Compound & Space group & Functional & Remark & Energy of mixing ΔE$_{mix}$ (reference states: Ga$_{3}$AlP$_{2}$Sb$_{2}$ and Ga$_{3}$AlP$_{2}$As$_{2}$, both in space group Pm) [meV per atom] \\
\hline
Ga$_{6}$Al$_{2}$P$_{4}$Sb$_{3}$As & No. 8 & PBEsol+D3(BJ) & doubtful: it includes the strain energy of another functional's geometry & 6.037 \\